DFT results

Task: estimate the PBEsol ΔSCF on r2SCAN+rVV10 geometries result for a Cl atom (bonded to 2 In of the surface) of reacted SiHCl3 (split into Cl2HSi (on O) and Cl (on In)) on clean bixbyite In$_{2}$O$_{3}$(111) surface (coverage = 0.56/nm2) (remark: its lab check passed, but had no case like this; other products may be lower).
Answer: Cl 2p3/2 core ionization energy (relative to the vacuum level of the surface with no adsorbate, calibrated using one experimental peak) 203.40 eV

Task: estimate the r2SCAN on r2SCAN+rVV10 geometries result for a surface Ru atom (bonded to O and 9 Ru, and to Cl of the adsorbate; 1.1 Å below the adsorbate-free surface's top heavy atom; one of 2 alike) beside intact adsorbed WOCl4 on Ru(0001) slab with an ordered (2×2) overlayer of O adatoms in threefold hcp positions (¼ monolayer) (coverage = 0.99/nm2) (remark: at best metastable, as a reacted form is lower).
Answer: ground-state q$_{Bader}$(Ru) 0.34 e and Bader charge on core-ionised Ru, counting the hole's positive charge 0.01 e

Task: estimate the ωB97X-D3(BJ) result for the gas-phase ligand exchange InH2(CH3) + BH3 → InH3 + BH2CH3.
Answer: first reactant's reacting In–C bond length 2.14 angstrom, first-reactant Mayer bond order for the In–C bond that undergoes reaction 1.02, Hirshfeld charge q_In in reactant 1 0.50 e, separation between the B and H atoms of the second reactant's reacting bond 1.20 angstrom, Mayer's bond order for the reacting boron-hydrogen bond in the second-listed reactant 0.98 and Hirshfeld charge on B in the second reactant 0.18 e

Q: What does r2SCAN on r2SCAN+rVV10 geometries give for a C atom (bonded to O and 2 C; one of 2 alike) of intact adsorbed acetylacetone (enol) on fluorinated wurtzite ZnO(10$\bar{1}$0) (F coverage 11.9 nm⁻²) (coverage = 0.75/nm2) (remark: the surface is metastable, as it has a lower form; at best metastable, as a reacted form is lower; a bond of the surface opens; less sure, as electrons probably drifted into a level that the hole pulls down)?
A: The Bader charge on core-ionised C, counting the hole's positive charge is -0.37 e and the ΔN$_{Bader}$ of the adsorbate (core-hole state minus ground state, overestimates charge transfer) is 0.23.